Calculated properties

Calculations on Al replacing Zr adjacent to W replacing Hf in HfZrO4 (HZO) [Pc] (polar orthorhombic phase, Hf and Zr in alternate (001) planes, charge +1) with r2SCAN meta-GGA (remark: such values missed their lab check) yield an initial-state O 1s binding-energy shift from the perfect crystal (one atom 1.3 Å from the defect's centre) of 0.69 eV, an initial-state O 1s binding-energy shift from the perfect crystal (one atom 1.7 Å from the defect's centre) of -0.16 eV, an initial-state O 1s binding-energy shift from the perfect crystal (one atom 2.2 Å from the defect's centre) of 0.84 eV, an initial-state O 1s binding-energy shift from the perfect crystal (one atom 2.5 Å from the defect's centre, the 3rd highest in value of 3 sorts there) of -0.31 eV, an initial-state O 1s binding-energy shift from the perfect crystal (one atom 2.5 Å from the defect's centre, the 2nd highest in value of 3 sorts there) of -0.15 eV and an initial-state O 1s binding-energy shift from the perfect crystal (one atom 2.5 Å from the defect's centre, the highest in value of 3 sorts there) of 1.41 eV. With r2SCAN meta-GGA, we obtain for an interstitial Ir atom in α-aluminum oxide [R-3c] (charge +1) (remark: such values missed their lab check) an initial-state O 1s binding-energy shift from the perfect crystal (one atom 2.0 Å from the defect's centre, the lower in value of 2 sorts there) of 1.10 eV, an initial-state O 1s binding-energy shift from the perfect crystal (one atom 2.0 Å from the defect's centre, the higher in value of 2 sorts there) of 1.19 eV, an initial-state O 1s binding-energy shift from the perfect crystal (one atom 2.1 Å from the defect's centre, the lower in value of 2 sorts there) of 1.38 eV, an initial-state O 1s binding-energy shift from the perfect crystal (one atom 2.1 Å from the defect's centre, the higher in value of 2 sorts there) of 1.50 eV, an initial-state O 1s binding-energy shift from the perfect crystal (one atom 2.3 Å from the defect's centre) of -0.14 eV and an initial-state O 1s binding-energy shift from the perfect crystal (one atom 2.5 Å from the defect's centre) of -0.08 eV. With r2SCAN meta-GGA, we obtain for an O interstitial adjacent to an O interstitial in hexagonal lanthana [P-3m1] (charge -2, on the O site with 6 La at 2.73 Å) (remark: such values missed their lab check) an initial-state O 1s binding-energy shift from the perfect crystal (one atom 4.1 Å from the defect's centre) of -0.21 eV and an initial-state O 1s binding-energy shift from the perfect crystal (one atom 4.8 Å from the defect's centre) of -0.20 eV. Calculations on Zr replacing Hf adjacent to an interstitial Cu atom in monoclinic hafnia (charge +3) with r2SCAN meta-GGA (remark: such values missed their lab check) yield an initial-state O 1s binding-energy shift from the perfect crystal (one atom 4.1 Å from the defect's centre) of 0.76 eV. Calculations on N on O's site next to Zr on Sc's site in cubic Sc2O3 [Ia-3] (charge 0, on the Sc site with 6 O at 2.08 to 2.16 Å) with r2SCAN meta-GGA (remark: such values missed their lab check) yield an initial-state O 1s binding-energy shift from the perfect crystal (mean over 2 atoms 2.3 Å from the defect's centre) of 0.17 eV, an initial-state O 1s binding-energy shift from the perfect crystal (one atom 2.5 Å from the defect's centre) of 0.26 eV, an initial-state O 1s binding-energy shift from the perfect crystal (one atom 2.6 Å from the defect's centre) of 0.26 eV, an initial-state O 1s binding-energy shift from the perfect crystal (one atom 3.0 Å from the defect's centre) of 0.17 eV, an initial-state O 1s binding-energy shift from the perfect crystal (one atom 3.1 Å from the defect's centre) of -0.07 eV and an initial-state O 1s binding-energy shift from the perfect crystal (one atom 3.3 Å from the defect's centre) of -0.09 eV. Calculations on Cu replacing Zr in monoclinic zirconium dioxide [P2_1/c] (charge -1) with r2SCAN meta-GGA (remark: such values missed their lab check; the ground state's spin is unsure) yield an initial-state O 1s binding-energy shift from the perfect crystal (one atom 3.0 Å from the defect's centre, the higher in value of 2 sorts there) of -0.07 eV, an initial-state O 1s binding-energy shift from the perfect crystal (one atom 3.1 Å from the defect's centre, the lower in value of 2 sorts there) of -0.84 eV and an initial-state O 1s binding-energy shift from the perfect crystal (one atom 3.1 Å from the defect's centre, the higher in value of 2 sorts there) of -0.11 eV. With r2SCAN meta-GGA, we obtain for Sr replacing La adjacent to an O monovacancy in rhombohedral LAO (charge +1) (remark: such values missed their lab check) an initial-state O 1s binding-energy shift from the perfect crystal (mean over 2 atoms 3.5 Å from the defect's centre, the higher in value of 2 sorts there) of 0.35 eV and an initial-state O 1s binding-energy shift from the perfect crystal (mean over 2 atoms 4.2 Å from the defect's centre) of 0.41 eV.